Calculated properties

G0W0@ωB97X-D3(BJ)//ωB97X-D3(BJ) predicts that gaseous Ga(NEt2) (name: (diethylamido)gallium) (remark: not checked against measurements) has an IE of occupied level 14, numbered from the top with degenerate levels merged of 24.8 eV, an IE of occupied level 15, numbered from the top with degenerate levels merged of 25.0 eV, an IE of occupied level 16, numbered from the top with degenerate levels merged of 25.4 eV and an IE of occupied level 17, numbered from the top with degenerate levels merged of 27.3 eV. G0W0@ωB97X-D3(BJ)//ωB97X-D3(BJ) predicts that gaseous InMe(NMe3) (name: methyl(trimethylamine)indium) (remark: not checked against measurements) has an IE of occupied level 14, numbered from the top with degenerate levels merged of 29.2 eV. G0W0@ωB97X-D3(BJ)//ωB97X-D3(BJ) gives gaseous Sn(OH)(dmap) (name: (1-dimethylamino-2-propoxo)(hydroxo)tin) (remark: not checked against measurements) an IE of occupied level 14, numbered from the top with degenerate levels merged of 15.7 eV, an IE of occupied level 15, numbered from the top with degenerate levels merged of 16.6 eV, an IE of occupied level 16, numbered from the top with degenerate levels merged of 17.4 eV, an IE of occupied level 17, numbered from the top with degenerate levels merged of 18.9 eV, an IE of occupied level 18, numbered from the top with degenerate levels merged of 20.5 eV and an IE of occupied level 19, numbered from the top with degenerate levels merged of 22.7 eV. G0W0@ωB97X-D3(BJ)//ωB97X-D3(BJ) predicts that gaseous Al(NEtMe)3 (name: tris(ethylmethylamido)aluminium) (remark: not checked against measurements) has an IE of occupied level 14, numbered from the top with degenerate levels merged of 16.7 eV, an IE of occupied level 15, numbered from the top with degenerate levels merged of 19.2 eV, an IE of occupied level 16, numbered from the top with degenerate levels merged of 21.5 eV, an IE of occupied level 17, numbered from the top with degenerate levels merged of 23.6 eV and an IE of occupied level 18, numbered from the top with degenerate levels merged of 27.1 eV. G0W0@ωB97X-D3(BJ)//ωB97X-D3(BJ) gives gaseous In(OAc) (name: (acetato)indium) (remark: not checked against measurements) an IE of occupied level 14, numbered from the top with degenerate levels merged of 32.8 eV. G0W0@ωB97X-D3(BJ)//ωB97X-D3(BJ) gives gaseous GaPhCl2 (name: dichloro(phenyl)gallium) (remark: not checked against measurements) an IE of occupied level 14, numbered from the top with degenerate levels merged of 17.7 eV, an IE of occupied level 15, numbered from the top with degenerate levels merged of 19.9 eV, an IE of occupied level 16, numbered from the top with degenerate levels merged of 23.8 eV, an IE of occupied level 17, numbered from the top with degenerate levels merged of 24.0 eV, an IE of occupied level 18, numbered from the top with degenerate levels merged of 24.4 eV and an IE of occupied level 19, numbered from the top with degenerate levels merged of 25.0 eV.